First-principles data

Compound, Symmetry, Functional, Calculated band gap [eV]
Na5Tl2Bi, R3m, DFT-r2SCAN, 0.00
orthorhombic CuGdBaTe3, "Cmcm, #63", DFT-r2SCAN, 0.89